Formula & Space group & Case & Method & Remark & Theoretical bandgap energy [eV] \\
\hline
GaBP2 & P-4m2 & +0.5% uniaxial strain along [001] & MN12-SX & - & 1.04 \\
Pt$_2$Rh$_2$VTi$_3$ & Fmmm, #69 & - & DFT (PBEsol) & not the ground state; doubtful & 0.00 \\
ordered GeS$_{0.2}$Se$_{0.4}$Te$_{0.4}$ & R3m, #160 & - & hybrid DFT (HSE06) & - & 0.44 \\
BaPdGe3 & I4mm & at 2 GPa & DFT-LDA & - & 0.00 \\